DFT results

Task: estimate the rVV10 result for a neutral Al vacancy in zinc-blende AlAs (F-43m) (54-atom cell) (remark: doubtful: the moment doesn't fit the electron count, so bands are partly filled on this k-mesh).
Answer: total spin moment m_s of the cell 1.248 μ_B and largest local spin magnetic moment μ_spin 0.108 μ_B

Task: estimate the rMS-RPBEl result for Ta3NbP4 (Imm2).
Answer: N(E) within ~0.4 eV of E_F 0.221 states/eV per atom

Task: estimate the HSE12s result for a (110)-oriented surface of TaSi₂C₃ (No. 36) (14.8 Å film).
Answer: N(E) within ~0.2 eV of E_F 0.265 states/eV per atom

Task: estimate the r²SCAN result for PdAuCuSn₂ (No. 156).
Answer: enthalpy of formation -0.2 eV/atom

Task: estimate the r²SCAN result for a neutral Ir-on-Y antisite defect in YIrSi (No. 62) (24-atom cell).
Answer: mean outward displacement of first-shell atoms from the defect site -0.064 angstrom and greatest distance moved by any host atom 0.180 angstrom

Q: What does HSE12s give for the (010) surface of InAl4As3Sb2 (Imm2) (8.4 Å film) (remark: doubtful: it includes the strain energy of another functional's geometry)?
A: The E_surf is 0.7 J/m².

Task: estimate the HSE06+D3 result for Bi2SSeI2 (Pm).
Answer: electron effective mass m* 0.28 m_0

Task: estimate the r²SCAN+rVV10 result for a (100)-oriented surface of Hf₂MoPtSi₂ (No. 31) (11.1 Å film).
Answer: N(E) within ~0.2 eV of E_F 0.548 states/eV per atom

Q: What does HSE give for Zr₂PdAu₃ (No. 99)?
A: The N(E) within ~0.4 eV of E_F is 0.281 states/eV per atom.

Q: What does BLYP give for Tl₂ReCl₆ (No. 225) (remark: not the ground state)?
A: The computed band gap is 0.7 eV.

Task: estimate the r²SCAN result for Cu substituting for Cd in Pb3CdSSe3 (P1) (1 in 4) (remark: doubtful: a label or description may not fit the structure that was computed).
Answer: average nearest-neighbor distance at the 6-coordinate dopant site 2.849 angstrom

Q: What does HSEsol give for a film, in (100) orientation, of Fe₂Co₃Ni₂ (about 8 Å thick (on the ordered crystal's own axes))?
A: The net spin moment is 1.9 Bohr magnetons per atom.

Q: What does GGA-PBEsol give for FrCs3H4O4 (P1)?
A: The G_VRH is 11.27 GPa, the modulus of elasticity (Hill average) is 29.16 GPa, the max. Γ phonon freq. (computed cell) is 3332 cm-1, the ΔE_mix vs. Cmc21 FrHO and Cmc21 CsHO is 0.942 meV per atom, the isotropic Poisson ratio (VRH) is 0.294 and the polycrystalline P-wave velocity is 2.685 km/s.

Q: What does HSE give for a neutral Sc-on-Hf antisite in ScHf2Co4Si4 (C2/m) (33-atom cell)?
A: The N(E) within ~0.4 eV of E_F is 0.407 states/eV per atom.

Q: What does HSE give for a (010)-oriented surface of CaLaCuTe₃ (No. 11) (8.6 Å film)?
A: The IP is 5.2 eV.

Q: What does r²SCAN give for Fe substituting for Pd in Pd₂In₃ (No. 164) (1 in 12) (remark: doubtful)?
A: The N(E) within ~0.4 eV of E_F is 0.326 states/eV per atom.

Q: What does r²SCAN give for Cu2GaBSe3S (Pm)?
A: The ΔE_mix vs. Ama2 Cu₂GaBSe₄ and Ama2 Cu₂GaBS₄ is 3.429 meV per atom.

Task: estimate the MS-PBEl result for a neutral Mg vacancy (next to 2 Ga and 10 Mg) in Mg14GaSn (P-6m2) (32-atom cell, from the pure elements) (remark: doubtful: it includes the strain energy of another functional's geometry).
Answer: energy of formation 0.7 eV

Q: What does HSE give for Sc₂NbVO₈ (No. 38)?
A: The average distance from Nb to its 4 nearest neighbors is 1.835 angstrom.

Q: What does HISS give for the (010) surface of SrAg2Te2 (C2/c) (8.8 Å film)?
A: The electron affinity (EA) is 2.4 eV.

Task: estimate the GGA-PBEsol result for a (10-10)-oriented surface of Zn₆Se₅Te (No. 157) (18.1 Å film).
Answer: computed band gap 1.6 eV

Q: What does GGA-PBEsol give for a neutral N vacancy defect (6-fold site) in Zr₃TiNb₃N₈ (No. 166) (30-atom cell, from the pure elements)?
A: The energy of formation is 2.8 eV.

Q: What does r²SCAN+rVV10 give for a neutral O interstitial in Pb₄SeTe₃ (No. 47) (32-atom cell, from the pure elements) (remark: doubtful: it includes the strain energy of another functional's geometry)?
A: The energy of formation is -0.9 eV.

Q: What does MEAM (force field) give for Co₄Ni (No. 12)?
A: The lowest zone-center optical phonon frequency (negative if imaginary) is 167.3 cm-1.